DFT results

## ordered Rb0.5Li0.5MgF3 in P4/mmm
r²SCAN results
net magnetic moment: 0.0 μB/atom

## beryllium aluminum sulfide BeAl2S4 in I-4
r²SCAN results
net magnetic moment: 0.0 μB/atom

## Heusler Pd2MnIn
r²SCAN results
net magnetic moment: 1.1 μB/atom

## magnesium palladium silicide Mg2PdSi2 in I41/amd
GGA-PBEsol results
net magnetic moment: 0.0 μB/atom

## potassium tungsten oxide KW2O6 in Fm-3m
GGA-PBEsol results
net magnetic moment: 0.0 μB/atom

## Na2SiOTe2 in P21
r²SCAN results
net magnetic moment: 0.0 μB/atom

## Li-Ga compound Li3Ga4 in R3m
r²SCAN results
net magnetic moment: 0.0 μB/atom

## O3-NaScO2 in R-3m
rev-vdW-DF2 results
net magnetic moment: 0.0 μB/atom

## bismuth triiodide in P6322
r²SCAN+rVV10 results
net magnetic moment: 0.0 μB/atom

## KBF4 in Cmcm
r²SCAN+rVV10 results
net magnetic moment: 0.0 μB/atom

## Ba2Ca7B18S36 in P-3
r²SCAN results
net magnetic moment: 0.0 μB/atom

## Li3(OH)2I in Pmmn
r²SCAN+rVV10 results
net magnetic moment: 0.0 μB/atom

## lithium silver telluride Li3AgTe4 in Pnma
r²SCAN+rVV10 results
net magnetic moment: 0.0 μB/atom

## Pt-Cu-Al compound Pt3CuAl8 in P4/mmm
r²SCAN results
net magnetic moment: 0.0 μB/atom

## strontium palladium phosphide SrPdP in P63/mmc
r²SCAN+rVV10 results
net magnetic moment: 0.0 μB/atom

## Cs3Ag3P2 in R-3m
r²SCAN results
net magnetic moment: 0.0 μB/atom